Simulation summary

Calculations on Ca5La2N10 in C2/m with r²SCAN yield a volume of 15 Å³ per atom.
Calculations on AlV(BO3)2 in R-3 with r2SCAN+U (remark: the magnetic order is undecided) yield a net moment of 0.2 μB per atom.
Calculations on MgTa2S4 in Pnnm with r²SCAN yield a density of 6.79 g/cm³, an energy above competing phases of 24 meV/atom and a cohesive energy of 5.56 eV/atom.
With HSE, we obtain for SrSnP2Se6 in Pc a theoretical band gap of 2.2 eV.
With GGA-PBEsol, we obtain for Zr2TiCu3 in P63/mmc a volume of 15 Å³ per atom.
Calculations on MnRhPtZn in P4mm (temperature: 1200) with PET-OMat, by classical dynamics yield a mean linear thermal expansion from 300 K to 1200 K in dynamics under a universal potential of 14.3 10⁻⁶/K.
With r2SCAN+rVV10, we obtain for Pb(OH)2 in Pna21 a density of 6.07 g/cm³, an energy above competing phases of 63 meV/atom and a cohesive energy of 3.78 eV/atom. Experiment gives Pb(OH)2 (phase not stated) a density of 5.69 g/cm³.
Calculations on Fe4Rh5Sb in C2/m with GGA-PBE yield an energy of formation of -0.1 eV per atom.
With HSE, we obtain for Cs2HgF4 in I4/mmm a theoretical band gap of 3.8 eV.
With GGA-PBE, we obtain for Li4MgSi in P6/mmm a net moment of 0.0 μB per atom.
With r2SCAN+rVV10, we obtain for MgInI4 in P222 a density of 4.17 g/cm³ and a cohesive energy of 2.55 eV/atom.
Calculations on LaSiP3 in P21 with r²SCAN yield a volume of 22 Å³ per atom.